Computed values

Formula & Space group & Case & Functional & Remark & Specific surface energy [J/m²] \\
\hline
Mo$_8$NbW$_2$(110) surface & C2/m & 8.3 Å slab & HSE06 hybrid DFT & doubtful: it includes the strain energy of another functional's geometry & 3.61 \\
Ba$_2$CuO$_3$(100) surface & Immm & 7.5 Å slab & HSE06 hybrid DFT & doubtful: it includes the strain energy of another functional's geometry & 0.93 \\